First-principles data

Calculations on rhombohedral zinc zirconate (ZnZrO$_{3}$) (R$\bar{3}$, No. 148) with rigid-ion Morse (force field) yield a shear modulus (VRH average) of 48.01 GPa, an E$_{VRH}$ of 130.0 GPa, an elastic modulus C$_{11}$ of 283.7 GPa, an elastic modulus C$_{12}$ of 117.8 GPa, an elastic modulus C$_{13}$ of 84.32 GPa and an elastic modulus C$_{33}$ of 214.6 GPa.

Calculations on trigonal GaAlNP (P3m1, No. 156) with LDA yield a shear modulus (VRH average) of 52.83 GPa, an E$_{VRH}$ of 136.9 GPa, an elastic modulus C$_{11}$ of 168.1 GPa, an elastic modulus C$_{12}$ of 83.46 GPa, an elastic modulus C$_{13}$ of 61.13 GPa and an elastic modulus C$_{33}$ of 267.4 GPa.

Calculations on orthorhombic InGa$_{2}$AlSb$_{4}$ (Amm2, No. 38) with PBEsol yield a shear modulus (VRH average) of 26.03 GPa, an E$_{VRH}$ of 66.28 GPa, a Γ-point frequency of the computational cell's topmost phonon branch of 308.7 1/cm, an E$_{mix}$ (ref. In$_{3}$AlSb$_{4}$ and Ga$_{3}$AlSb$_{4}$, both Amm2) of 10.89 meV/atom, a ν (Hill average) of 0.273 and a hardness (Vickers, empirical estimate) of 3.930 GPa.

With SevenNet-l3i5 (machine-learned potential), we obtain for TaHf2Mo3Al2 (C2) a shear modulus (VRH average) of 64.32 GPa, an E$_{VRH}$ of 170.6 GPa, a ν (Hill average) of 0.326, a longitudinal sound velocity v$_{l}$ (polycrystalline) of 4.869 km s⁻¹, an isotropic aggregate V$_{S}$ of 2.472 km s⁻¹ and an elastic-constant Debye temperature T$_{D}$ of 318.6 K.